Computed values

According to r2SCAN + Boltzmann transport with electron-phonon scattering, anti-CdI2-type Ti2O (remark: this method missed its lab check on Hall coefficients for a constant mean free path) has an ordinary RH (B ∥ a, B → 0, 295 K) of -3.31 ×10⁻¹⁰ m³/C, a low-field ordinary Hall coefficient RH at 295 K for B ∥ c of -0.360 ×10⁻¹⁰ m³/C, a directional mean of the ordinary Hall coefficient for ωcτ ≪ 1 at 295 K (RH < 0 for electrons) of -2.33 ×10⁻¹⁰ m³/C and a phonon-limited μH at 295 K (from directional averages) of 12 cm²/(V s).
According to DFT (r2SCAN), an O atom (bonded to 1 Ga and 2 Zn at 1.83 to 1.93 Å) in a-InGaZnO4 (defect-free, melt-quenched sample 4) (remark: such values missed their lab check; a learned potential made the glass) has a nuclear quadrupole coupling constant C_Q of ¹⁷O of 5.15 MHz and an asymmetry parameter of the nuclear quadrupole interaction of 0.40.
According to DFT (PBEsol), TiO2:N,H (rutile, 1 N_O + 1 H_i in 8 f.u.) (lowest-energy config. found, stress = 0, SG Cm, ideal rutile axes, a ≤ b) (remark: not checked against measurements; the cell is polar, so this may be a frozen ferroelectric's response; its symmetry isn't settled; undoped rutile TiO2 comes out much too soft; includes local shifts around the defects) has a P_ion (formal charges) of 17.3 μC cm⁻².
According to r2SCAN+rVV10, a (11-20)-cut slab of B4 (wurtzite, P63mc) ZnO with 10 cationic layers and vacuum on both sides (H2O coverage of 4 per 29 Å² on each side) (remark: not checked against measurements) has an average M–OH bond length for surface OH coordinated to 1 cation of 1.94 Å, an average Bader charge on surface OH species coordinated to 1 metal atom of -0.67 e, an average bond length d_avg between surface OH and its 3 coordinating cations of 2.01 Å, a ⟨q_Bader⟩ of μ_3-OH at the surface of -0.66 e, an average net Bader charge of surface H2O not coordinated to any cation of 0.00 e and an average M–H2O bond length for surface H2O coordinated to 1 cation of 2.28 Å.
According to LAK on r2SCAN geometries, a Zn atom (bonded to 5 O; 2.69 Å from the defect) at an O vacancy (charge 0; the missing O was bonded to 3 In and 1 Zn; nearest metals In at 1.9 Å, In at 2.0 Å, In at 2.4 Å, Zn at 2.7 Å and Ga at 3.6 Å) in amorphous In-Ga-Zn oxide (In:Ga:Zn = 4:1:1) (remark: such values missed their lab check; a learned potential made the glass; it may ionize in a larger cell) has a ⁶⁷Zn quadrupolar coupling constant C_Q of -25.1 MHz.
According to rev-vdW-DF2, the reaction H2* → 2 H* on Rh(111) precovered with 11.9 O per nm² (1.01 nm² cell) (remark: this method missed its lab check on clean surfaces' barriers) has an Ea from the adsorbed reactant of 0.19 eV, an Ea,rev (from separately adsorbed products) of 0.32 eV, a transition-state energy relative to the gas-phase reactant of 0.09 eV and a difference in gas-referenced transition-state energy between the covered and clean surfaces (covered − clean) of 0.54 eV.
At the PBE0-D3(BJ)//ωB97X-D3(BJ) level, the gas-phase dissociative ionization e⁻ + tmeda → (CH3)2NCHCH2N(CH3)2⁺ + H + 2 e⁻ (parent molecule: tetramethylethylenediamine) shows a thermochemical threshold at 0 K of 8.78 eV.
According to HSE06 on r2SCAN geometries, an O atom (bonded to 2 In and 2 Zn; 3.64 Å from the defect) at an O vacancy holding one H (charge +1; as H on metal; the missing O was bonded to 4 In; nearest metals In at 2.0 Å, In at 2.3 Å, In at 2.5 Å, In at 2.7 Å and In at 3.6 Å) in amorphous multicomponent oxide with In, Ga and Zn cations in a mole ratio of 2:1:1 (remark: such values missed their lab check; a learned potential made the glass) has a nuclear quadrupole coupling constant C_Q of ¹⁷O of -3.19 MHz.
According to scalar-relativistic CCSD(T), a free pair of neutral phosphorus and potassium atoms (lowest state identified, atoms colliding head-on, vs. initial relative kinetic energy) (remark: not checked against measurements) has a classical turning point at 1 eV of 2.157 Å, a classical turning point at 3 eV of 1.888 Å, a classical turning point at 10 eV of 1.521 Å, a classical turning point at 30 eV of 1.238 Å, a classical turning point at 100 eV of 0.959 Å and a classical turning point at 300 eV of 0.679 Å.
According to rev-vdW-DF2, an ordered monolayer of the silanetriol C2H8O3Si (O-H* + R-Si(OH)3 → O-Si(OH)2R* + H2O, R = ethyl) on hydroxylated (0001) surface of α-quartz SiO2 (geminal silanols, 9.7 OH/nm²) (molecular coverage 4.87 nm⁻², 1 per periodic cell) (remark: not checked against measurements; the silanes aren't cross-linked) has a per-molecule reaction energy ΔEr (from the uncoated surface and gaseous reactant, ΔEr < 0 favorable) of -0.53 eV and an areal reaction energy ΔE/A (uncoated surface and gas as reference, ΔE < 0 favorable) of -2.6 eV/nm².
According to r2SCAN+rVV10, a full inhibitor layer of methoxytrimethylsilane (bound by SiMe3(OMe) → SiC4H11O* + ½ H2) on bare (110) face of tungsten (1.48 nm² supercell, coverage of 2.7 molecules/nm²) (remark: this method missed its lab check on layers' densities and losses; a molecule has in effect broken) has a mean per-molecule reaction energy (ΔE) of -1.23 eV and a ΔE_rxn for re-adsorbing the most weakly bound molecule of -0.99 eV.
According to hybrid DFT (HSE06), complex of Nb_W and a nearby H adatom in unsupported monolayer 2H-WSe2 (remark: the same atoms are lower as another defect; not checked against measurements) has a binding energy Eb (positive means attraction) for neutral pair from neutral constituents of 1.57 eV.
According to DFT (r2SCAN), H_i defect in amorphous In-Ga-Zn oxide, cation ratio In:Ga:Zn = 5:1:6 (+1 charge, hydroxyl H on an O linked to Zn at 2.00 Å and In at 2.29, 2.65 Å, next O at 2.11 Å from H) (remark: a learned potential made the glass; this method's wavenumbers just missed their lab check) has a harmonic O-H stretching frequency of 3604 cm⁻¹, an oxygen–hydrogen bond length of 0.973 Å and a q_Bader(H) of 0.57 e.
According to DFT (LDA), Sc-doped polar orthorhombic ZrO2 (Pca2₁) with Sc on 6.25% of cation sites and charge-compensating vacancies on 1.56% of O sites (ε_biax = -1%, (001) film, one Zr30Sc2O63 SQS, monodomain, axes: 1 long, 3 along P (P = 0 in fluorite)) (remark: not checked against measurements) has a d33,f (clamped film, out-of-plane) of -3.22 pm/V.
According to PBEsol on r2SCAN geometries, slip by 1/3[1-100] on (0001) in CdSe [P63mc] (in the glide set) (remark: not checked against measurements) has an unstable stacking energy, atoms relaxed only perpendicular to the fault plane of 602 mJ/m² and a GSFE at full slip (normal relaxation only) of 2.9 mJ/m².
According to r2SCAN+rVV10//rev-vdW-DF2, hexagonal NbI3 [P63/mcm] (remark: not checked against measurements; has imaginary modes; open d shells are described poorly without a U) has a heat of formation (from solid Nb and I₂ gas) of -0.89 eV/atom.
According to CCSD(T)//ωB97X-D3(BJ), the gas-phase dissociation GaHEt → GaEt + H (remark: not checked against measurements) has a D_0 of 1.62 eV.
According to scalar-relativistic ωB97M-V, a free pair of neutral manganese and hafnium atoms (lowest electronic state found, unrestricted calculation) (remark: unlike r2SCAN's) has a N↑ − N↓ at 0.3 Å separation of 1 and a N↑ − N↓ at 0.4 Å separation of 1.
At the ωB97M-V//ωB97X-D3(BJ) level, the gas-phase electron-impact dissociative ionization e + CrOF → CrF⁺ + O + 2e (remark: not checked against measurements; unsure, as CCSD(T) disagrees) shows a thermochemical threshold at 0 K of 12.82 eV.
At the r2SCAN+rVV10 level, wurtzite GaN with Ca on 12.5% of the cation sites and compensating vacancies on 4.17% of the N sites (stress-free, one quasi-random Ga42Ca6N46 cell) (remark: not checked against measurements; the gap is narrow, which makes responses unsure) shows a piezoelectrically stiffened longitudinal sound velocity along the c axis of 7.28 km s⁻¹.
At the BEEF-vdW on rev-vdW-DF2 geometries level, an ordered monolayer of the thiol C11H24S (R-SH → RS* + ½ H2, R = undecyl) on Pt(111) (clean surface) (molecular coverage 4.28 nm⁻², 2 per periodic cell) (remark: this kind of calculation missed its lab check; such changes were mostly too negative) shows a change in work function after coating (Δφ) of -2.12 eV.
At the DFT (r2SCAN) level, the C interstitial (C_i) in wurtzite AlN (charge -2, Cs symmetry, local vibrational mode: the 2nd highest of 2) (remark: may lie within the host's longitudinal optical band) shows an ω_harm of 917 cm⁻¹.
According to HSE06 at r2SCAN's lattice, the As–Cl complex (As_Si–Cl_i) in diamond cubic Si (Cs-symmetric defect, net charge 0) has a defect bond length d_Cl-Si from a single-k-point calculation in the 64-site supercell of 2.060 Å.
According to ωB97X-D3(BJ), the gas-phase ligand exchange Ir(EtCp)(chd) + Al(CH3)3 → Ir(CH3)(chd) + Al(EtCp)(CH3)2 (chd: 1,3-cyclohexadiene) has a singlet TS entropy with respect to the isolated reactants (step 1 of 2, 298 K, 1 bar) of -208.6 J/(mol K) and a zero-point correction to the barrier measured from the separated reactants for step 1 of 2 on the singlet pathway of 6.7 kJ/mol.
At the scalar-relativistic r2SCAN level, a free pair of neutral lithium and copper atoms (putative electronic ground state) shows an ε_HOMO(R = 0.7 Å) of -3.64 eV, an ε_HOMO(R = 0.8 Å) of -3.79 eV, an ε_HOMO(R = 0.9 Å) of -4.02 eV, an ε_HOMO(R = 1 Å) of -4.26 eV, an ε_HOMO(R = 1.1 Å) of -4.45 eV and an ε_HOMO(R = 1.2 Å) of -4.59 eV.
At the ωB97M-V//r2SCAN+rVV10 level, the reaction [C5H7O2]* + HfCl4 → Cl* + [C5H7O2]HfCl3 at a full inhibitor layer of acetylacetone (enol) (bound by Hacac + NH2* → C5H7O2* + NH3; 3.4 per nm²), less one molecule per cell, on a-Si3N4 surface bearing 4.3 NH2 groups and 4.3 NH groups per nm² (cell footprint 1.16 nm²) (remark: not checked against measurements; its edge-sharing tetrahedra may be unusually reactive; one patch of a glass that a learned potential made; the slab has a lower form) shows a ΔEr for forming the adsorbed products from the non-interacting reactants of -0.51 eV.
According to a collision-limit estimate on r2SCAN-D4//PBE0-D3(BJ), the gas-phase reaction Ru(EtCp)Et(CO)2 → Ru(EtCp)(CO)2 + Et (remark: not checked against measurements) has an upper-bound log10 k(p→∞) at 200 °C, with k in s⁻¹ of -1.6, an upper-bound log10 k(p→∞) at 300 °C, with k in s⁻¹ of 2.3 and an upper-bound log10 k(p→∞) at 400 °C, with k in s⁻¹ of 5.0.
According to optB88-vdW//rev-vdW-DF2, the reaction Al(C2H5)2(EtCp)* → Al(C2H5)(EtCp)* + C2H5* on Al/Ni-terminated NiAl(110) (remark: the same calculation in rev-vdW-DF2 missed its lab check; the path may not begin at the reactant's pose) has a transition-state energy relative to the gas-phase reactant of -1.28 eV.
According to DFT (PBEsol), Mg-doped polar orthorhombic ZrO2 (Pca2₁) with Mg on 3.12% of cation sites and charge-compensating vacancies on 1.56% of O sites (uniform switching through the tetragonal structure, (001) film, ε_biax = +1%, one quasirandom Zr31MgO63 cell) (remark: not checked against measurements) has a switching barrier Eb of 33.9 meV per formula unit, an energy offset of the reversed-polarization state from the starting state, without dopant migration of 6.6 meV per formula unit and a spontaneous polarisation along c, taken as half the switched charge of 46.7 μC cm⁻².
According to RPBE on rescaled PBEsol geometries, a free-standing 0.8 nm thick (110) film of CoAl [Pm-3m] (4 atomic layers, 300 K, current along [001]) (remark: not checked against measurements) has a ballistic electrical conductance per unit width with a rigid -0.2 eV shift of the Fermi level of 10.0 G₀/nm, a ballistic electrical conductance per unit width with a rigid -0.1 eV shift of the Fermi level of 9.99 G₀/nm, a ballistic electrical conductance per unit width with a rigid +0.1 eV shift of the Fermi level of 8.01 G₀/nm and a ballistic electrical conductance per unit width with a rigid +0.2 eV shift of the Fermi level of 7.71 G₀/nm.
According to r2SCAN on r2SCAN+rVV10 geometries, a C atom (bonded to 3 H and C; C-C 1.53 Å; the highest in binding energy of 3 such) of gaseous N,N'-di-tert-butylacetamidine (HtBu-amd) (gas phase, single molecule) has a Q_Bader of C (ground state) of 0.02 e and a Bader charge on C in the core-hole state, including the charge of the hole of -1.13 e.
At the B2GP-PLYP-D3(BJ)//ωB97X-D3(BJ) level, the gas-phase dissociative electron attachment e⁻ + iPrCpH → C8H11 (SMILES C[C](C)C1=CC=CC1) + H⁻ (parent molecule: 1-isopropylcyclopentadiene) (remark: not checked against measurements; spin-contaminated) shows a thermochemical threshold at 0 K of 2.74 eV.